Computed values

compound	space group	system	functional	remark	result
Sn2PtS3Se3	P3m1	-	r2SCAN+D3(BJ)	-	volume per atom 23 Å3/atom
TaNbPt₂Au₈	No. 12	-	PET-OMat-S (machine-learned potential)	-	bulk modulus B 163 GPa
Mn₃Co	No. 221	-	PBEsol	doubtful	DOS near E_F (about ±0.2 eV) 1.378 states/eV per atom; mean magnitude of the group velocity on the Fermi surface 2.798 10⁵ m/s; VRH shear modulus G 157.7 GPa; Young's modulus E in the Hill approximation 404.7 GPa; C11 424.9 GPa; C12 253.5 GPa
InB₃P₂Sb₂	No. 115	-	AM05	-	volume per atom 18 Å3/atom
BaSr2CaSe4	P2/m	-	LDA	-	hole effective mass (harmonic mean over directions) 0.408 m_0
PdSnF₆	No. 148	-0.75% isotropic strain within the (0001) plane	r²SCAN	without LO-TO splitting	highest-frequency Γ mode without LO–TO splitting 553 1/cm
AgCuCdSiTe₄	No. 82	+1% isotropic strain within the (110) plane	r2SCAN+SOC	-	strain-induced change in total energy 1.507 meV per atom; average of the two in-plane principal stresses (tension taken as positive) 0.805 GPa
PtRh₂Ga	No. 65	-	HSE06	-	lowest optical phonon frequency at Γ (imaginary shown as negative) 43.90 1/cm
MgCN₂	No. 166	at p = 12 GPa	LDA	-	hole effective mass (harmonic mean over directions) 1.166 m_0
Sc₂Co₃Ir	No. 166	-	WC	-	DOS near E_F (about ±0.2 eV) 1.109 states/eV per atom
CuNb2O6	P-1	-	PBEsol	not the ground state	formation energy per atom -2.2 eV per atom
Ca3Sn2Cu2As4	P-3m1	-	HSE06	-	volume per atom 24 Å3/atom